Calculated properties

O/Pt(111) after exposure to 1 L of O2 at 450 K by kinetic Monte Carlo on the mean of r2SCAN and BEEF-vdW (remark: a saddle wasn't confirmed) -> oxygen coverage 0.00 ML
O/Rh(111) after exposure to 10 L of O2 at 450 K by kinetic Monte Carlo on BEEF-vdW (VASP) -> oxygen coverage 0.42 ML
O/Zr(0001) after exposure to 30 L of O2 at 300 K by kinetic Monte Carlo on the mean of r2SCAN and BEEF-vdW (remark: a bulk oxide is more stable) -> oxygen coverage 0.89 ML
oxygen on W(110), after 3 L of O2 at 350 K by kinetic Monte Carlo on r2SCAN (VASP) -> oxygen coverage 0.09 ML
surface oxygen on a monolayer Pd film on Pt(111) after 3 × 10⁻⁶ Torr·s of O2 at 350 K by kinetic Monte Carlo on the mean of r2SCAN and BEEF-vdW (remark: a saddle wasn't confirmed) -> oxygen coverage 0.00 ML
O/Ta(110) after exposure to 100 L of O2 at 400 K by kinetic Monte Carlo on the mean of r2SCAN and BEEF-vdW (remark: a saddle wasn't confirmed) -> oxygen coverage 1 ML
surface oxygen on a monolayer Pt film on Ir(111) after 3 × 10⁻⁶ Torr·s of O2 at 350 K by kinetic Monte Carlo on r2SCAN (VASP) -> oxygen coverage 0.00 ML
O/Ni(111) after exposure to 30 L of O2 at 250 K by kinetic Monte Carlo on the mean of r2SCAN and BEEF-vdW (remark: a bulk oxide is more stable) -> oxygen coverage 0.43 ML
O/Ir(111) after exposure to 30 L of O2 at 400 K by kinetic Monte Carlo on the mean of r2SCAN and BEEF-vdW -> oxygen coverage 0.50 ML
oxygen on Pd(111), after 100 L of O2 at 300 K by kinetic Monte Carlo on r2SCAN (VASP) -> oxygen coverage 0.21 ML
surface oxygen on a monolayer Mo film on W(110) after 10 × 10⁻⁶ Torr·s of O2 at 300 K by kinetic Monte Carlo on BEEF-vdW (VASP) -> oxygen coverage 0.80 ML
O/Os(0001) after exposure to 100 L of O2 at 300 K by kinetic Monte Carlo on BEEF-vdW (Quantum ESPRESSO) -> oxygen coverage 0.68 ML
surface oxygen on a monolayer Pd film on Au(111) after 10 × 10⁻⁶ Torr·s of O2 at 450 K by kinetic Monte Carlo on r2SCAN (VASP) -> oxygen coverage 0.12 ML
O/Ru(0001) after exposure to 3 L of O2 at 300 K by kinetic Monte Carlo on BEEF-vdW (VASP) -> oxygen coverage 0.50 ML
surface oxygen on a monolayer Rh film on Pt(111) after 300 × 10⁻⁶ Torr·s of O2 at 600 K by kinetic Monte Carlo on the mean of r2SCAN and BEEF-vdW -> oxygen coverage 0.74 ML
O/Co(0001) after exposure to 3 L of O2 at 350 K by kinetic Monte Carlo on the mean of r2SCAN and BEEF-vdW (remark: a bulk oxide is more stable) -> oxygen coverage 0.27 ML